First-principles data

Formula & Symmetry & System & Method & Average C–N bond length over 2 bonds to the defect C [angstrom] \\
\hline
beta-Si₃N₄ & P6₃/m & Ti(Si)–C(Si) complex, Cs-symmetric defect, net charge 0 & PBEsol at r2SCAN's lattice & 1.490 \\